DFT results

PBE predicts that MgZr2Nb [Fm-3m] has an E_form of 0.11 eV per atom. PBE predicts that V3CO3 [Pm-3m] has an E_form of -1.63 eV per atom. r2SCAN predicts that GeMoO4 [I41/a] has an E_form of -1.67 eV per atom. r2SCAN gives LaAlSi [I41md] an E_form of -0.74 eV per atom. r2SCAN predicts that Li10Ge5IrO18 [C2] has an E_form of -1.91 eV per atom. r2SCAN predicts that BaSr4O5 [I4/mmm] has an E_form of -2.91 eV per atom. r²SCAN+rVV10 predicts that BeCN2 [Cmc21] has an E_form of -0.50 eV per atom. r2SCAN predicts that Li5Nd4LuSe2S8 [P1] has an E_form of -2.00 eV per atom. r²SCAN+U+rVV10 predicts that LiCo2O4 [C2/c] has an E_form of -1.38 eV per atom. r2SCAN predicts that ThCuGa [P63/mmc] has an E_form of -0.45 eV per atom. r2SCAN predicts that LaCoPtAl5 [Imm2] has an E_form of -0.72 eV per atom. r²SCAN+rVV10 gives Rb3KNa2P2 [P-3m1] an E_form of -0.38 eV per atom.